## Bi3Te4 (R-3m), sheet, 2 layers
rev-vdW-DF2 results
electron work function: 4.51 eV

## BeZn2Te3 (Imm2, orthorhombic), (100) surface plane, 4.2 Å slab
HSE results
CBM depth below vacuum: 2.65 eV

## Ti3VC3 (Cmcm, orthorhombic), (001) surface plane, 6.5 Å slab
GGA-PBEsol results
electron work function: 4.17 eV

## MgIr2Sn2, (10-10)-oriented film, ~12 Å thick, indexed on the ordered crystal's axes, outermost Ir replaced by Pt
HSE results
electron work function: 4.65 eV

## CsAuSe3 (C2/c), (110) surface, 11.0 Å film
TASK results
valence band maximum below the vacuum level: 5.14 eV

## CsSnBiI5Br (Cc, monoclinic)
GGA-PBEsol results
conduction-band effective mass: 0.46 mₑ

## CoPtNi2Al4 (I4/mmm, tetragonal)
SCAN results
electronic density of states near the Fermi level (within about 0.4 eV): 0.324 states/eV per atom
near-E_F spin polarization: -1.25 %
maximum atom-resolved spin moment: 1.387 Bohr magnetons

## ThSi2-type yttrium disilicide (I41/amd, tetragonal)
GGA-PBEsol results
electronic density of states near the Fermi level (within about 0.4 eV): 0.429 states/eV per atom

## In2ZrI6 (R-3, rhombohedral), nanosheet, thickness of 4 layers
r2SCAN+rVV10 results
valence band maximum below the vacuum level: 5.72 eV

## Ag5Al2 (I4/mmm), (110) surface, 4.3 Å film
GGA-PBEsol results
electron work function: 4.44 eV

## B2 TiRu (Pm-3m, cubic), Cu_Ru, 1 out of 16
HSE results
electronic density of states near the Fermi level (within about 0.4 eV): 0.224 states/eV per atom

## HfZrSe2Te2 (P-3m1, trigonal), Sb_Se (next to 3 Hf), 1 out of 16
r2SCAN+SOC results
remark: doubtful: it includes the strain energy of another functional's geometry
substitution energy E_sub: 2.38 eV